First-principles data

At the r2SCAN on r2SCAN+rVV10 geometries level, intact adsorbed Hf(NEt2)4 on Ru(0001)-(2×2) with 0.25 ML of O in hcp sites (coverage 0.57 per nm²) shows a work function with the adsorbate of 4.12 eV.